First-principles data

According to r2SCAN, H4PbNCl3 (R3) has a computed minimum direct band gap of 3.293 eV.
At the evGW0@PBEsol level, B8N2AsP3Sb2 (C2) shows a computed minimum direct band gap of 1.867 eV and a median energy of optical transitions of 5.961 eV.
At the PET-OMAD-S (machine-learned potential) level, K2PdS2 (Pbam) (remark: without LO-TO splitting) shows a highest phonon wavenumber at q = 0 (without LO–TO splitting) of 314 cm⁻¹.
At the HSE06 level, Cd5Mg2Te7 (R3m) shows a D_calc of 5.119 g cm⁻³, a mean nearest-neighbor separation of 2.821 Å, a lattice parameter a of 4.623 Å, a lattice parameter c of 79.09 Å and a Mg-site bond length averaged over the 4 nearest neighbours of 2.805 Å.
At the EAM (force field) level, Ni3PtAu2Cu9 (Cm) shows a bulk modulus B of 129 GPa.
At the LDA level, perovskite barium stannate (at 2 GPa) shows an isotropic shear modulus μ (Hill approximation) of 110.8 GPa, a modulus of elasticity (Hill average) of 273.2 GPa, a C11 of 328.2 GPa, a C12 of 91.07 GPa and a C44 of 106.0 GPa. As measured, BaSnO3 (Pm-3m) at ambient pressure has a shear modulus of 99.9 GPa (ceramic, 298 K, 95% dense) and a Young's modulus of 244 GPa (ceramic, 298 K, 95% dense).
At the rSCAN level, HfSn4S4Se6 (P3m1) shows a directional harmonic mean hole mass ⟨1/m_h*⟩⁻¹ of 0.585 m₀.
At the AM05 level, VMoCo8 (P4/m) (remark: doubtful) shows a magnetic moment per atom of 0.86 μB/atom.